DFT results

MgLaPd2 in R-3m, (11-20) surface, 9.0 Å film | DFT (r2SCAN) | work function: 3.53 eV
ZnAl3(010) surface in C2/m, 5.6 Å thick film | vdW-DF3-opt1 | work function: 4.43 eV
RuNi3Cu2 in P3m1 | PET-OMat-S (machine-learned potential) (remark: without LO-TO splitting) | highest zone-center phonon frequency: 283 cm-1
Pd2NiZn in P4/mmm, neutral Zn(Pd) defect, supercell size: 32 atoms | DFT (PBEsol) | density of states within about 0.4 eV of the Fermi level: 0.923 states/eV per atom